Calculated properties

## Ir2CoNi [C2/m]
r²SCAN results
unit-cell parameter a: 8.523 angstrom
b lattice parameter: 2.648 angstrom
cell length c: 4.612 angstrom
crystal density: 16.28 g cm⁻³
mean nearest-neighbour distance: 2.586 angstrom
β angle of the conventional unit cell: 100.2 degrees

## Hf2GeN [P63/mmc]
TM results
D(E) averaged from about 0.2 eV below to about 0.2 eV above E_F: 0.344 states/eV per atom

## NaCaLuH6 [P-6]
HSE06 results
theoretical smallest direct gap: 4.784 eV

## CsBaCl3 [P4/mbm]
GGA-PBEsol results
crystal density: 3.242 g cm⁻³
mean nearest-neighbour distance: 3.101 angstrom
unit-cell parameter a: 8.032 angstrom
cell length c: 5.980 angstrom
mean distance between the barium site and the 6 closest atoms: 2.994 angstrom

## ordered Ga0.2Al0.8N [Imm2], uniaxial strain ε = +0.5% along [100]
r²SCAN results
remark: without LO-TO splitting
highest phonon wavenumber at q = 0 (without LO–TO splitting): 803 cm-1

## famatinite-type Cu3AsSe4, +1.6% strain along [001], no Poisson relaxation
GGA-PBEsol results
frequency of the lowest Γ-point optical mode (negative values denote imaginary frequencies): 64.67 cm-1

## LuInB2O6 [R-3]
r²SCAN results
crystal density: 6.184 g cm⁻³
mean nearest-neighbour distance: 1.545 angstrom
unit-cell parameter a: 4.886 angstrom
cell length c: 15.87 angstrom
average distance d_avg from Lu to the 6 nearest atoms: 2.237 angstrom
average distance d_avg from In to the 6 nearest atoms: 2.177 angstrom

## gallium(III) sulfide [I4_1md]
SCAN+rVV10 results
theoretical smallest direct gap: 3.039 eV
measured: Ga2S3 (Cc): band gap = 3.2 eV